CaCu5-type LaCu5 by DFT-PBEsol => volume 15.2 Å³/atom
orthorhombic ordered In0.625Sc0.375N (Cmm2) by DFT (LDA) (remark: doubtful: it includes the strain energy of another functional's geometry) => energy of formation -1.01 eV/atom
trigonal RbAgGeF6 (P3m1) by HSE06@PBE => calculated band gap 5.04 eV
Ba3SrTa2O9 (P63/mmc) by HSE06@PBE => calculated smallest direct gap 5.679 eV
Ti3W2Al11 (P4mm), -0.8% uniaxial strain along [110] by DFT-PBEsol => volume 15.1 Å³/atom
trigonal ordered WS0.25Se1.75 (P3m1), -2.4% (0001) biaxial strain by PBE+D3(BJ) => lattice constant a 3.186 Å, lattice constant c 25.66 Å, density 9.724 g/cm³, mean distance to the nearest neighbour 2.502 Å, shortest distance from Se to its first shell of neighbours 2.520 Å, longest distance from Se to its first shell of neighbours 2.527 Å
orthorhombic La2TiFeO6 (Amm2) by MACE-MPA-0 (machine-learned potential) => bulk modulus 45 GPa
rhombohedral Co2CrFe3O8 (R-3m), +1.5% (0001) biaxial strain by DFT-PBE => strain normal to the (0001) plane -1.201 %